a-InGaZnO₄ at a low density of 5.53 g/cm³, O atom (bonded to 1 In, 1 Ga and 1 Zn; 2.86 Å from the defect) at interstitial H (charge -1; as H on metal; nearest metals Zn at 1.8 Å, In at 1.9 Å, Ga at 2.6 Å, Zn at 2.7 Å and Ga at 3.4 Å) | LAK on r2SCAN geometries (remark: such values missed their lab check; a learned potential made the glass; usually not the lowest form at this charge) | quadrupole coupling C_Q of ¹⁷O 4.86 MHz